Relaxed structures from a DFT study of the etch step (*N)3Si(NH2) + HF(g) → (*N)3SiF + NH3(g) (HF replacing NH2, with a neighbouring group of the surface as the proton's relay) on β-Si3N4(10-10) with 4.5 NH2 and 4.5 NH per nm²

They can include metastable forms, forms that only their symmetry keeps from distorting, and reference structures, such as a clean host or a free molecule. Many lattices were held, and may come from another functional. Learned potentials proposed many of the starting structures, and made any amorphous part.

A slab (1 F, 31 H, 54 N and 36 Si atoms), relaxed in r2SCAN+rVV10 with the first 48 atoms held:
122
Lattice="11.5584 0 0 -1.5723 11.451 0 0 0 25" pbc="T T F"
H 10.957 0.417 6
H 8.768 2.325 6
H 6.58 4.234 6
H 4.391 6.142 6
H 2.203 8.051 6
H 0.014 9.96 6
H 4.838 0.961 7.159
H 2.649 2.869 7.159
H 0.461 4.778 7.159
H 9.831 6.686 7.159
H 7.642 8.595 7.159
H 5.454 10.504 7.159
Si 10.872 0.317 7.477
Si 8.683 2.225 7.477
Si 6.495 4.134 7.477
Si 4.306 6.042 7.477
Si 2.118 7.951 7.477
Si -0.071 9.859 7.477
N 5.232 0.477 7.955
N 9.247 0.663 7.975
N 3.044 2.386 7.955
N 7.058 2.571 7.975
N 0.855 4.294 7.955
N 4.87 4.48 7.975
N 10.225 6.203 7.955
N 2.681 6.388 7.975
N 8.037 8.111 7.955
N 0.493 8.297 7.975
N 5.848 10.02 7.955
N 9.863 10.205 7.975
N 0.355 1.511 8.179
N 9.725 3.42 8.179
N 7.536 5.328 8.179
N 5.348 7.237 8.179
N 3.159 9.145 8.179
N 0.971 11.054 8.179
Si 1.998 1.187 8.629
Si -0.191 3.095 8.629
Si 9.18 5.003 8.629
Si 6.991 6.912 8.629
Si 4.803 8.82 8.629
Si 2.614 10.729 8.629
Si 6.138 1.516 8.997
Si 3.95 3.425 8.997
Si 1.761 5.333 8.997
Si -0.427 7.242 8.997
Si 8.943 9.15 8.997
Si 6.754 11.059 8.997
N 7.252 0.596 9.945
N 5.061 2.502 9.949
N 0.687 6.325 9.941
N 10.058 8.239 9.946
N 2.872 4.413 9.953
N 7.873 10.146 9.951
N 2.11 1.262 10.349
N -0.066 3.189 10.351
N 9.307 5.095 10.357
N 7.113 6.996 10.358
N 4.926 8.905 10.357
N 2.745 10.822 10.354
Si 3.247 0.359 11.301
Si 1.054 2.265 11.295
Si 10.417 4.166 11.303
Si 8.228 6.074 11.307
Si 6.043 7.986 11.31
Si 3.86 9.9 11.309
Si 7.373 0.729 11.671
Si 5.178 2.63 11.681
Si 2.991 4.525 11.685
Si 0.802 6.437 11.663
Si 10.169 8.355 11.673
Si 7.987 10.268 11.683
N 6.821 2.306 12.136
N 0.246 8.008 12.139
N 9.005 0.393 12.154
N 4.627 4.208 12.164
N 2.431 6.109 12.154
N 9.628 9.93 12.18
N 0.14 1.219 12.325
N 4.131 1.43 12.288
N 1.933 3.332 12.309
N -0.244 5.236 12.32
N 9.141 7.136 12.313
N 6.967 9.039 12.303
N 0.772 10.751 12.343
N 4.777 10.959 12.282
N 9.522 3.126 12.355
N 7.335 5.034 12.364
N 5.143 6.947 12.371
N 2.955 8.857 12.37
Si 10.083 1.557 12.831
Si 7.895 3.458 12.839
Si 3.511 7.276 12.83
Si 1.314 9.182 12.809
Si -0.849 11.127 12.808
Si 5.709 5.369 12.852
H 0.209 4.717 13.066
H 9.578 6.627 13.075
H 7.328 8.588 13.135
H 2.136 2.953 13.233
H 4.916 10.689 13.245
H 3.917 1.419 13.28
N 10.072 1.33 14.546
N 7.853 3.192 14.547
N 3.453 7.004 14.539
N 1.085 8.992 14.52
N 5.688 5.121 14.562
N -0.766 11.183 14.56
H 1.659 0.874 14.771
F 2.283 1.714 14.824
H 0.689 8.119 14.834
H 9.157 1.541 14.938
H 6.941 3.423 14.937
H -0.296 10.355 14.93
H 10.759 1.902 15.031
H 4.785 5.353 14.966
H 2.538 6.942 14.959
H 9.88 11.346 14.985
H 8.555 3.71 15.065
H 6.404 5.635 15.065
H 4.043 7.596 15.112
H 1.802 9.31 15.158
